Simulation summary

RhNiAl2 (P4/mmm), (110) face, thickness t = 4.1 Å by GGA-PBEsol → specific surface energy 1.98 J m⁻²
InAl5N6 (R3) by HSE03 → calculated maximum bandgap in the neighbourhood of the Fermi energy 4.017 eV, calculated HOMO-LUMO gap 4.017 eV